When LaCuSeS in P2$_1$/c is calculated with r²SCAN, the effective mass of holes at an angle of 7° to [101] is 0.25 m_0, the effective mass of holes at an angle of 12° to [10$\bar{1}$] is 1.0 m_0 and the hole eff. mass (b direction) is 1.5 m_0.
When SrIrPdAl$_2$ in P4/nmm is calculated with r²SCAN, the nearest-neighbour bond length d(Ir–Al) is 2.52 Å, the nearest-neighbour bond length d(Pd–Al) is 2.52 Å and the nearest-neighbour bond length d(Sr–Ir) is 3.32 Å.
When Y$_4$SiTe$_2$Se in P2/m is calculated with HSE06, the calculated SOC-corrected band gap is 0.00 eV.
When LaNi$_2$Si in P6$_3$/mmc is calculated with r²SCAN, the reflectance at 450 nm is 47 %, the reflectance at 550 nm is 50 %, the reflectance at 633 nm is 55 % and the reflectance at 650 nm is 55 %.
When Ir6MoTi in #187 is calculated with r²SCAN, the abs. cross section per particle volume (small sphere in water, 400–700 nm) is 5.8 μm²/μm³ and the abs. cross section per particle volume (small sphere in water, 700–1350 nm) is 2.9 μm²/μm³.
We ran r²SCAN on CsBiBrF$_3$ in C2/m and found that its m$_e$* at 8° from c is 0.89 m_0, its electron effective mass along b is 1.4 m_0 and its CB effective mass m$_e$* at 8° from the a* direction is 2.7 m_0.
When La$_2$IrCu$_2$ in C2/m is calculated with r²SCAN, the atomic volume is 22.9 Å^3/atom.
When Rb$_4$U$_3$NbO$_{12}$ in Im$\bar{3}$m is calculated with r2SCAN+U, the electron density-of-states effective mass is 11 m_0, the N$_C$ (300 K) is 8.6e+20 cm^-3, the energy separation to the next conduction band of the same spin is 0.00 eV, the effective hole mass for density of states calculations is 46 m_0, the VB effective density of states at room temperature is 7.9e+21 cm^-3 and the energy offset ΔE to the next same-spin valence band is 0.00 eV.
When Nb$_2$Ga in I4/mcm is calculated with r²SCAN, the mean Nb Bader volume is 17.1 Å^3 and the mean Ga Bader volume is 16.8 Å^3.
We ran r²SCAN on Sc$_2$FeAuC in P4/mmm and found that its interband contribution to ε$_2$ at 3 eV is 11 and its interband contribution to ε$_2$ at 5 eV is 7.4.
We ran r²SCAN on Pd$_3$Pt$_2$In$_2$ in C2/m and found that its real part of the relative permittivity at 633 nm is -7.5 and its imaginary part of the dielectric function at 633 nm is 16.
When Sr2EuV2O8 in R-3m is calculated with r²SCAN, the atomic volume is 13.9 Å^3/atom.
When Y$_2$Sc$_4$Si$_3$O$_2$ in I4/mmm is calculated with r²SCAN, the reflectance at 450 nm is 41 %, the reflectance at 550 nm is 41 %, the reflectance at 633 nm is 42 % and the reflectance at 650 nm is 42 %.
We ran r2SCAN+rVV10 on La$_4$AsPSe$_2$ in P2/m and found that its elastic stiffness constant C$_{44}$ is 61.0 GPa, its elastic stiffness constant C$_{55}$ is 61.0 GPa, its elastic stiffness constant C$_{66}$ is 44.9 GPa, its elastic stiffness constant C$_{15}$ is -24.6 GPa, its elastic stiffness constant C$_{25}$ is 23.9 GPa and its elastic stiffness constant C$_{35}$ is -0.4 GPa.
We ran r²SCAN on BaPd$_2$Ga$_2$ in P2$_1$/c and found that its barium 5p occupation number per atom is 6.0, its barycentre of the filled part of the Ba 5p band referenced to the Fermi energy is -13.90 eV, its palladium 4d occupation number per atom is 9.3, its barycentre of the filled part of the Pd 4d band referenced to the Fermi energy is -3.41 eV, its gallium 4s occupation number per atom is 1.3 and its barycentre of the filled part of the Ga 4s band referenced to the Fermi energy is -6.39 eV.
We ran r2SCAN+rVV10 on SrSn$_5$Te$_7$ in Cmcm and found that its nearest-neighbour bond length d(Sn–Te) is 2.93 Å and its nearest-neighbour bond length d(Sr–Te) is 3.26 Å.